Within ωB97M-V//ωB97X-D3(BJ), the gas-phase dissociation Si2Cl6⁻ → SiCl3⁻ + SiCl3 (remark: not checked against measurements) is found to have an energy change on dissociation at 0 K of 1.54 eV.
the gas-phase dissociation ZrCpBr⁺ → ZrCp⁺ + Br was studied in ωB97M-V//ωB97X-D3(BJ) (remark: not checked against measurements), where its energy change on dissociation at 0 K equals 4.03 eV.
Within ωB97M-V//ωB97X-D3(BJ), the reaction SiH⁻(g) → Si(g) + H⁻(g) (remark: not checked against measurements) is found to have an energy change on dissociation at 0 K of 3.46 eV.
Within ωB97M-V//ωB97X-D3(BJ), rearranged CrI₃⁺ → CrI₂ + I⁺ (gas phase) (remark: not checked against measurements; includes a large, rough spin-orbit shift) is found to have an energy change on dissociation at 0 K of 2.85 eV.
the gas-phase dissociation ZnEt2(thf)⁻ (in loosely held pieces) → ZnEt(thf) + C2H5⁻ (thf: tetrahydrofuran) was studied in ωB97M-V//ωB97X-D3(BJ) (remark: not checked against measurements; the ion is at best metastable; a dipole-bound anion wouldn't show in this basis), where its energy change on dissociation at 0 K equals 2.63 eV.
gas-phase NH₂ elimination from GaCl₂(NH₂)⁻ yielding GaCl₂⁻ was studied in ωB97M-V//ωB97X-D3(BJ) (remark: not checked against measurements), where its energy change on dissociation at 0 K equals 1.70 eV.
Within ωB97M-V//ωB97X-D3(BJ), the gas-phase dissociation c-C4H3F5⁺ → C4H2F5 (SMILES FC1[CH]C(F)(F)C1(F)F) + H⁺ (parent molecule: 1,1,2,2,3-pentafluorocyclobutane) (remark: not checked against measurements) is found to have an energy change on dissociation at 0 K of 7.40 eV.
Within ωB97M-V//ωB97X-D3(BJ), the gas-phase dissociation ZnH(CF3)⁻ → ZnH + CF3⁻ (remark: not checked against measurements) is found to have an energy change on dissociation at 0 K of 1.68 eV.
Within ωB97M-V//ωB97X-D3(BJ), the dissociation of gas-phase PbH⁺ into Pb⁺ and H (remark: not checked against measurements) is found to have an energy change on dissociation at 0 K of 1.66 eV.
the gas-phase dissociation Rh(iPr-amd)(CO)2⁻ → Rh(iPr-amd)(CO)⁻ + CO (iPr-amd: N,N'-diisopropylacetamidinato) was studied in ωB97M-V//ωB97X-D3(BJ) (remark: not checked against measurements), where its energy change on dissociation at 0 K equals 1.21 eV.
Within ωB97M-V//ωB97X-D3(BJ), the CFCl⁻ + Cl dissociation channel of isolated CFCl₂⁻ (remark: not checked against measurements) is found to have an energy change on dissociation at 0 K of 3.56 eV.
the gas-phase dissociation SnH3Ph⁺ → SnH2Ph + H⁺ was studied in ωB97M-V//ωB97X-D3(BJ) (remark: not checked against measurements), where its energy change on dissociation at 0 K equals 7.80 eV.
formation of the Cl⁺ fragment ion from gaseous ZrCl₃(NC₄H₈)⁺ by neutral loss of ZrCl₂(NC₄H₈) (ligand: pyrrolidino) was studied in ωB97M-V//ωB97X-D3(BJ) (remark: not checked against measurements), where its energy change on dissociation at 0 K equals 9.76 eV.
the gas-phase dissociation SiCl3(Me-amd)⁺ → SiCl3 + Me-amd⁺ (rearranged) (Me-amd: N,N'-dimethylacetamidinato) was studied in ωB97M-V//ωB97X-D3(BJ) (remark: not checked against measurements), where its energy change on dissociation at 0 K equals 4.11 eV.
the gas-phase dissociation Ru(PhEt)(C4H6)⁺ → Ru(PhEt) + 1,3-C4H6⁺ (PhEt: ethylbenzene, ligand: butadiene) was studied in ωB97M-V//ωB97X-D3(BJ) (remark: not checked against measurements), where its energy change on dissociation at 0 K equals 6.06 eV.
Within ωB97M-V//ωB97X-D3(BJ), the gas-phase dissociation Ta(NtBu)Br2⁻ → Ta(NtBu)Br⁻ + Br (remark: not checked against measurements; includes a large, rough spin-orbit shift; a ground state's spin is unsure; spin-contaminated) is found to have an energy change on dissociation at 0 K of 4.27 eV.
the gas-phase dissociation SiH2(nBu)⁺ → SiH2 + nBu⁺ (rearranged) was studied in ωB97M-V//ωB97X-D3(BJ) (remark: not checked against measurements), where its energy change on dissociation at 0 K equals 2.93 eV.
the gas-phase dissociation LaH(OMe)2⁺ (rearranged) → LaH(OMe) + OCH3⁺ (rearranged) was studied in ωB97M-V//ωB97X-D3(BJ) (remark: not checked against measurements), where its energy change on dissociation at 0 K equals 5.02 eV.
Within ωB97M-V//ωB97X-D3(BJ), the gas-phase dissociation SiMeCl2⁺ → SiCl2⁺ + CH3 (remark: not checked against measurements) is found to have an energy change on dissociation at 0 K of 4.40 eV.
the SnCl₂⁻ + Cl dissociation channel of isolated SnCl₃⁻ was studied in ωB97M-V//ωB97X-D3(BJ) (remark: not checked against measurements), where its energy change on dissociation at 0 K equals 4.34 eV.
the SnCl⁻ + I dissociation channel of isolated SnClI⁻ was studied in ωB97M-V//ωB97X-D3(BJ) (remark: not checked against measurements), where its energy change on dissociation at 0 K equals 3.07 eV.
removal of one neutral iodine atom from PO₂I⁺ in vacuum to leave PO₂⁺ was studied in ωB97M-V//ωB97X-D3(BJ) (remark: not checked against measurements), where its energy change on dissociation at 0 K equals 2.26 eV.
Within ωB97M-V//ωB97X-D3(BJ), the gas-phase dissociation SnClBr2⁻ → SnBr2 + Cl⁻ (remark: not checked against measurements) is found to have an energy change on dissociation at 0 K of 2.41 eV.
the dissociation of rearranged CuClBr⁺ into CuCl⁺ and Br in the gas phase was studied in ωB97M-V//ωB97X-D3(BJ) (remark: not checked against measurements), where its energy change on dissociation at 0 K equals 2.03 eV.
the gas-phase dissociation c-C4H7F⁺ → C4H7⁺ (SMILES [CH]1CCC1) + F (parent molecule: fluorocyclobutane) was studied in ωB97M-V//ωB97X-D3(BJ) (remark: not checked against measurements), where its energy change on dissociation at 0 K equals 1.98 eV.
the gas-phase dissociation Ti(SiH3)Cl3⁺ (rearranged) → TiCl3 + SiH3⁺ was studied in ωB97M-V//ωB97X-D3(BJ) (remark: not checked against measurements), where its energy change on dissociation at 0 K equals 1.93 eV.
Within ωB97M-V//ωB97X-D3(BJ), the dissociation of rearranged MoHCl⁺ into MoCl⁺ and H in the gas phase (remark: not checked against measurements) is found to have an energy change on dissociation at 0 K of 2.41 eV.
Within ωB97M-V//ωB97X-D3(BJ), rearranged Nb(O)H₂⁺ → NbH₂ + O⁺ (gas phase) (remark: not checked against measurements; a ground state's spin is unsure) is found to have an energy change on dissociation at 0 K of 13.59 eV.
Within ωB97M-V//ωB97X-D3(BJ), the gas-phase dissociation GaHEt2⁺ → GaHEt + C2H5⁺ (remark: not checked against measurements) is found to have an energy change on dissociation at 0 K of 2.67 eV.
Within ωB97M-V//ωB97X-D3(BJ), the gas-phase dissociation Zr(NMe2)2(OH)⁺ → Zr(NMe2)2 + OH⁺ (remark: not checked against measurements; a ground state's spin is unsure; spin-contaminated) is found to have an energy change on dissociation at 0 K of 13.08 eV.
Within ωB97M-V//ωB97X-D3(BJ), the gas-phase dissociation SnMeBr⁺ → SnMe + Br⁺ (remark: not checked against measurements) is found to have an energy change on dissociation at 0 K of 6.63 eV.
the fragmentation of gas-phase CuCl(NH₃)⁺ to NH₃⁺ and neutral CuCl was studied in ωB97M-V//ωB97X-D3(BJ) (remark: not checked against measurements; the double hybrid and the other functionals disagree), where its energy change on dissociation at 0 K equals 2.94 eV.